First-principles data

Calculations on KCdInAs2 [Pnma] with HSE06+D3 yield a V/N of 26.5 Å^3/atom.
Calculations on MgHf2S4 [Fd-3m] with r²SCAN yield a reflectance contrast between polarisations at 633 nm of 0 points, a mean interband contribution to Im ε between 800 and 2500 nm of 7.4, a volume-normalized absorption cross-section of a small spherical particle in water, averaged over λ = 700–1350 nm of 31.8 μm² per μm³ and a volume-normalized absorption cross-section of a small spherical particle in water, averaged over λ = 400–700 nm of 5.3 μm² per μm³.
Calculations on Ti2Ta3V3O16 [P-1] with r²SCAN yield a crystallographic density D_x of 6.66 g/cm3, an energy relative to the most stable decomposition products of 9 meV/atom and an atomisation energy per atom of 6.87 eV/atom.
Calculations on Zn2ZrTiN4 [Pc] with r²SCAN yield a bulk modulus K of 185 GPa.